Al0.875Mo0.125P in No. 216, random substitutional alloy
functional: r2SCAN
E_f: -0.57 eV atom⁻¹

In2V2O7 in No. 8
functional: r²SCAN+U
E_f: -2.20 eV atom⁻¹

GdTi0.125Ga0.875O3 in No. 62, random substitutional alloy
functional: r²SCAN+U
E_f: -3.09 eV atom⁻¹

NaAg2TcBr8 in No. 10
functional: r²SCAN+rVV10
E_f: -0.68 eV atom⁻¹

GaTe0.636Se0.364 in No. 194, random substitutional alloy
functional: r²SCAN+rVV10
E_f: -0.49 eV atom⁻¹

Nb1.75Fe0.25O5 in No. 15, random substitutional alloy
functional: r2SCAN
E_f: -2.63 eV atom⁻¹

SnTaSe4 in No. 12
functional: r²SCAN+rVV10
E_f: -0.65 eV atom⁻¹

In0.667Sc5.333WO12 in R-3, random alloy
functional: r2SCAN
E_f: -3.37 eV atom⁻¹

GdCuO2 in No. 194
functional: r2SCAN
E_f: -2.50 eV atom⁻¹

CaBi4O9 in P2/c
functional: r2SCAN
E_f: -1.41 eV atom⁻¹

Cu0.625Ag0.375GaSe2 in No. 122, random substitutional alloy
functional: r2SCAN
E_f: -0.55 eV atom⁻¹

CuAu-ordered GaAlN2 in No. 115
functional: r2SCAN
E_f: -1.13 eV atom⁻¹

Ga3O3(PO4) in No. 160
functional: r2SCAN
E_f: -2.21 eV atom⁻¹

Sr6IrPt in Amm2
functional: r²SCAN+rVV10
E_f: -0.33 eV atom⁻¹

Ti2.25Ta0.75AlC2 in No. 194, random substitutional alloy
functional: r2SCAN
E_f: -0.85 eV atom⁻¹

In0.622Al0.378As in F-43m, random alloy
functional: r²SCAN+rVV10
E_f: -0.44 eV atom⁻¹